1. LaPO4 (P6422): HSE calculated E_gap 7.04 eV; vs expt.: LaPO4 (P21/c): band gap = 8.7 eV